Calculations on wurtzite ZnS in P6₃mc (-3% uniaxial strain along [1-100]) with GGA-PBE yield a mean transverse strain of 0.858 %.
With GGA-PBE, we obtain for EuGa₃Al in I4mm (+1.6% uniaxial strain along [001]) a mean transverse strain of -0.493 %.